Computed values

TiNb₂Ga (P4/mmm, no. 123); r²SCAN (remark: elastically unstable); single-crystal elastic constant C11 157 GPa; single-crystal elastic constant C12 217 GPa; single-crystal elastic constant C13 95.3 GPa; single-crystal elastic constant C33 258 GPa; single-crystal elastic constant C44 68.0 GPa; single-crystal elastic constant C66 116 GPa
Mg₂MnTe₃ (Cc, no. 9); r2SCAN+rVV10; single-crystal elastic constant C46 -4.8 GPa
NiPd₄Pt (C2/m, no. 12); r²SCAN; single-crystal elastic constant C11 312 GPa; single-crystal elastic constant C12 147 GPa; single-crystal elastic constant C13 128 GPa; single-crystal elastic constant C22 291 GPa; single-crystal elastic constant C23 141 GPa; single-crystal elastic constant C33 298 GPa
Y₂ZrInN (P4/mmm, no. 123); r²SCAN; single-crystal elastic constant C11 182 GPa; single-crystal elastic constant C12 33.8 GPa; single-crystal elastic constant C13 68.6 GPa; single-crystal elastic constant C33 238 GPa; single-crystal elastic constant C44 67.3 GPa; single-crystal elastic constant C66 56.7 GPa
NiMn₂SnO₆ (P1, no. 1); r2SCAN+U; single-crystal elastic constant C44 63.1 GPa; single-crystal elastic constant C55 95.1 GPa; single-crystal elastic constant C66 63.5 GPa; single-crystal elastic constant C14 21.9 GPa; single-crystal elastic constant C15 -0.6 GPa; single-crystal elastic constant C16 1.3 GPa
Sr₂CuGeSi₂ (Fmmm, no. 69); r²SCAN; single-crystal elastic constant C44 39.3 GPa; single-crystal elastic constant C55 64.9 GPa; single-crystal elastic constant C66 39.0 GPa
Sc₃CrC₄ (Immm, no. 71); r²SCAN; single-crystal elastic constant C11 296 GPa; single-crystal elastic constant C12 76.3 GPa; single-crystal elastic constant C13 84.3 GPa; single-crystal elastic constant C22 416 GPa; single-crystal elastic constant C23 80.7 GPa; single-crystal elastic constant C33 382 GPa
CuCrSnSe4 (Imma); r²SCAN; single-crystal elastic constant C44 44.4 GPa; single-crystal elastic constant C55 42.8 GPa; single-crystal elastic constant C66 24.7 GPa
Bi₂OS₂ (Ibam, no. 72); r2SCAN+rVV10; single-crystal elastic constant C11 103 GPa; single-crystal elastic constant C12 25.4 GPa; single-crystal elastic constant C13 44.8 GPa; single-crystal elastic constant C22 86.6 GPa; single-crystal elastic constant C23 3.2 GPa; single-crystal elastic constant C33 139 GPa
CuPtSbSe₃ (P2₁2₁2₁, no. 19); r²SCAN; single-crystal elastic constant C11 61.1 GPa; single-crystal elastic constant C12 34.3 GPa; single-crystal elastic constant C13 42.6 GPa; single-crystal elastic constant C22 89.6 GPa; single-crystal elastic constant C23 37.4 GPa; single-crystal elastic constant C33 88.2 GPa
IrZnIn (Pmmm, no. 47); r²SCAN; single-crystal elastic constant C11 303 GPa; single-crystal elastic constant C12 82.7 GPa; single-crystal elastic constant C13 98.9 GPa; single-crystal elastic constant C22 209 GPa; single-crystal elastic constant C23 42.3 GPa; single-crystal elastic constant C33 278 GPa
Sr₂RuIrO₆ (R3̄, no. 148); r²SCAN; single-crystal elastic constant C11 294 GPa; single-crystal elastic constant C12 171 GPa; single-crystal elastic constant C13 137 GPa; single-crystal elastic constant C33 248 GPa; single-crystal elastic constant C44 73.6 GPa; single-crystal elastic constant C14 -4.5 GPa
Y₂NiAu₃Ga₄ (P4̄m2, no. 115); r²SCAN; single-crystal elastic constant C11 148 GPa; single-crystal elastic constant C12 78.3 GPa; single-crystal elastic constant C13 104 GPa; single-crystal elastic constant C33 155 GPa; single-crystal elastic constant C44 37.1 GPa; single-crystal elastic constant C66 31.8 GPa
UTa₂OS₆Cl₆ (P1̄, no. 2); r2SCAN+rVV10; single-crystal elastic constant C44 12.5 GPa; single-crystal elastic constant C55 13.6 GPa; single-crystal elastic constant C66 8.9 GPa; single-crystal elastic constant C14 -1.5 GPa; single-crystal elastic constant C15 0.9 GPa; single-crystal elastic constant C16 -0.3 GPa
ScGaS₃ (Pnma, no. 62); r²SCAN; single-crystal elastic constant C44 18.6 GPa; single-crystal elastic constant C55 26.8 GPa; single-crystal elastic constant C66 20.9 GPa
HfZrRh₂ (Cmcm, no. 63); r²SCAN; single-crystal elastic constant C11 242 GPa; single-crystal elastic constant C12 128 GPa; single-crystal elastic constant C13 166 GPa; single-crystal elastic constant C22 254 GPa; single-crystal elastic constant C23 150 GPa; single-crystal elastic constant C33 253 GPa
C8H13NO6 (P21); r2SCAN+rVV10; single-crystal elastic constant C46 0.5 GPa
BaPt2Ga2 (P21/c); r²SCAN; single-crystal elastic constant C44 28.0 GPa; single-crystal elastic constant C55 22.8 GPa; single-crystal elastic constant C66 36.9 GPa; single-crystal elastic constant C15 9.5 GPa; single-crystal elastic constant C25 1.2 GPa; single-crystal elastic constant C35 15.3 GPa
BaVOF₄ (Pca2₁, no. 29); r2SCAN+U; single-crystal elastic constant C11 134 GPa; single-crystal elastic constant C12 42.8 GPa; single-crystal elastic constant C13 36.9 GPa; single-crystal elastic constant C22 59.9 GPa; single-crystal elastic constant C23 44.1 GPa; single-crystal elastic constant C33 121 GPa
Hf₂ZnSb₃ (P4̄m2, no. 115); r²SCAN; single-crystal elastic constant C11 161 GPa; single-crystal elastic constant C12 64.0 GPa; single-crystal elastic constant C13 62.8 GPa; single-crystal elastic constant C33 177 GPa; single-crystal elastic constant C44 44.9 GPa; single-crystal elastic constant C66 91.7 GPa
Cs₂Pa₃PuO₁₂ (R3̄m, no. 166); r²SCAN; single-crystal elastic constant C11 126 GPa; single-crystal elastic constant C12 46.8 GPa; single-crystal elastic constant C13 33.9 GPa; single-crystal elastic constant C33 152 GPa; single-crystal elastic constant C44 31.6 GPa; single-crystal elastic constant C14 4.6 GPa
ZrNbO₄F (P222₁, no. 17); r²SCAN; single-crystal elastic constant C44 84.1 GPa; single-crystal elastic constant C55 38.9 GPa; single-crystal elastic constant C66 40.2 GPa
TiIr₂Al₈ (Immm, no. 71); r²SCAN; single-crystal elastic constant C11 255 GPa; single-crystal elastic constant C12 98.8 GPa; single-crystal elastic constant C13 112 GPa; single-crystal elastic constant C22 219 GPa; single-crystal elastic constant C23 76.6 GPa; single-crystal elastic constant C33 239 GPa
NdCoGa (Pnma, no. 62); r²SCAN; single-crystal elastic constant C11 131 GPa; single-crystal elastic constant C12 31.9 GPa; single-crystal elastic constant C13 50.2 GPa; single-crystal elastic constant C22 146 GPa; single-crystal elastic constant C23 46.2 GPa; single-crystal elastic constant C33 106 GPa
Ba₂CaIn₂As₄ (C2/m, no. 12); r2SCAN+rVV10; single-crystal elastic constant C46 2.3 GPa
Sc2RhSn6 (Cmmm); r²SCAN; single-crystal elastic constant C11 126 GPa; single-crystal elastic constant C12 43.7 GPa; single-crystal elastic constant C13 72.7 GPa; single-crystal elastic constant C22 115 GPa; single-crystal elastic constant C23 45.2 GPa; single-crystal elastic constant C33 110 GPa
Y₂NiTiO₆ (P2₁/c, no. 14); r2SCAN+U; single-crystal elastic constant C44 116 GPa; single-crystal elastic constant C55 85.4 GPa; single-crystal elastic constant C66 87.4 GPa; single-crystal elastic constant C15 -0.7 GPa; single-crystal elastic constant C25 -3.7 GPa; single-crystal elastic constant C35 9.8 GPa
C₅H₉N₂O₈Tm (C222₁, no. 20); r2SCAN+rVV10; single-crystal elastic constant C11 77.8 GPa; single-crystal elastic constant C12 37.4 GPa; single-crystal elastic constant C13 33.0 GPa; single-crystal elastic constant C22 97.7 GPa; single-crystal elastic constant C23 51.5 GPa; single-crystal elastic constant C33 51.4 GPa
RhPdAl2 (P4/mmm); r²SCAN; single-crystal elastic constant C11 290 GPa; single-crystal elastic constant C12 117 GPa; single-crystal elastic constant C13 171 GPa; single-crystal elastic constant C33 211 GPa; single-crystal elastic constant C44 107 GPa; single-crystal elastic constant C66 94.8 GPa
HfNi₃Ga₂ (P6₃/mmc, no. 194); r²SCAN; single-crystal elastic constant C11 291 GPa; single-crystal elastic constant C12 140 GPa; single-crystal elastic constant C13 112 GPa; single-crystal elastic constant C33 263 GPa; single-crystal elastic constant C44 64.2 GPa
tetracalcium phosphate (Ca₄O(PO₄)₂); r²SCAN; single-crystal elastic constant C46 1.5 GPa
Cs₂KSmCl₆ (Fm3̄m, no. 225); r2SCAN+rVV10; single-crystal elastic constant C11 51.2 GPa; single-crystal elastic constant C12 5.0 GPa; single-crystal elastic constant C44 4.0 GPa